At the r2SCAN on r2SCAN+rVV10 geometries level, a Cl atom (bonded to Si; accepting an H bond from O; one of 2 alike) of intact adsorbed SiCl2 on a-SiO2 (4.1 OH/nm²) (at a coverage of 0.69/nm²) (remark: one small patch, and a learned potential made the glass; the surface is metastable, as it has a lower form; at best metastable, as a reacted form is lower) shows a Bader charge of Cl (ground state) of -0.75 e, a Bader charge of Cl (with the core hole, counting its charge) of 0.01 e, an adsorbate's gain of Bader electrons with the core hole (which overstates the charge transfer) of 0.11 and a range of the initial-state Cl 2p3/2 shifts over the like atoms (highest less lowest) of 0.05 eV.